{"formula": "lithium chloride monoammoniate", "sg": "No. 36", "xc": "r²SCAN+rVV10", "density [g/cm^3]": 1.41, "E_hull (compound itself excluded from the hull) [meV atom⁻¹]": -20, "E_coh [eV atom⁻¹]": 3.43}
{"formula": "TiBeB", "sg": "No. 187", "xc": "r2SCAN", "density [g/cm^3]": 3.86, "E_hull (compound itself excluded from the hull) [meV atom⁻¹]": 101, "E_coh [eV atom⁻¹]": 5.47, "N(E_F) [per eV per atom]": 0.35}
{"formula": "KNa2AuO2", "sg": "No. 58", "xc": "r²SCAN+rVV10", "density [g/cm^3]": 4.98, "E_hull (compound itself excluded from the hull) [meV atom⁻¹]": -25, "E_coh [eV atom⁻¹]": 3.33}
{"formula": "NaAlSe2", "sg": "I-42d", "xc": "r2SCAN", "density [g/cm^3]": 3.30, "E_coh [eV atom⁻¹]": 3.66}
{"formula": "Ca2La3Fe3O12", "sg": "P1", "xc": "r2SCAN", "density [g/cm^3]": 5.73, "E_hull (compound itself excluded from the hull) [meV atom⁻¹]": 7, "E_coh [eV atom⁻¹]": 5.95}
{"formula": "Nb2RuB6", "sg": "No. 191", "xc": "r2SCAN", "density [g/cm^3]": 7.21, "E_coh [eV atom⁻¹]": 6.74, "N(E_F) [per eV per atom]": 0.357}
{"formula": "hcp FeH", "sg": "P63/mmc", "xc": "PBE", "density [g/cm^3]": 7.21, "E_hull (compound itself excluded from the hull) [meV atom⁻¹]": 10, "E_coh [eV atom⁻¹]": 3.58, "N(E_F) [per eV per atom]": 0.49}
{"formula": "SnSi2O5", "sg": "No. 15", "xc": "r2SCAN", "density [g/cm^3]": 3.81, "E_hull (compound itself excluded from the hull) [meV atom⁻¹]": 92, "E_coh [eV atom⁻¹]": 5.87}
{"formula": "PbTa2S2", "sg": "No. 164", "xc": "r²SCAN+rVV10", "density [g/cm^3]": 10.09, "E_coh [eV atom⁻¹]": 5.92, "N(E_F) [per eV per atom]": 0.572}
{"formula": "Tl4HgSeS2", "sg": "No. 9", "xc": "r²SCAN+rVV10", "density [g/cm^3]": 8.81, "E_hull (compound itself excluded from the hull) [meV atom⁻¹]": 46, "E_coh [eV atom⁻¹]": 2.71}
{"formula": "BaHgAsF", "sg": "No. 129", "xc": "r2SCAN", "density [g/cm^3]": 7.65, "E_hull (compound itself excluded from the hull) [meV atom⁻¹]": 26, "E_coh [eV atom⁻¹]": 3.48, "N(E_F) [per eV per atom]": 0.07}
{"formula": "Cr2NbN3", "sg": "Immm", "xc": "r2SCAN", "density [g/cm^3]": 6.90, "E_hull (compound itself excluded from the hull) [meV atom⁻¹]": 113, "E_coh [eV atom⁻¹]": 5.54, "N(E_F) [per eV per atom]": 0.29}
{"formula": "thallium indium disulfide", "sg": "No. 119", "xc": "r2SCAN", "density [g/cm^3]": 6.04, "E_coh [eV atom⁻¹]": 3.27}
{"formula": "perovskite rubidium manganese fluoride", "expt.": "density = 4.298 g/cm³ (single crystal, 298 K, X-ray lattice constant)", "xc": "r²SCAN+U", "density [g/cm^3]": 4.29, "E_hull (compound itself excluded from the hull) [meV atom⁻¹]": -35}
{"formula": "Bi2VO5", "sg": "No. 107", "xc": "r²SCAN+U", "density [g/cm^3]": 8.06, "E_hull (compound itself excluded from the hull) [meV atom⁻¹]": 69}
{"formula": "LiMgPdSb", "sg": "No. 216", "xc": "PBE", "density [g/cm^3]": 6.10, "E_hull (compound itself excluded from the hull) [meV atom⁻¹]": 68, "E_coh [eV atom⁻¹]": 2.95, "N(E_F) [per eV per atom]": 0.14}